Simulation summary

[DFT (PBE)] rock-salt TiN (Fm-3m), C substituting for N, 1 in 16: density of states within about 0.4 eV of the Fermi energy = 0.425 states/eV per atom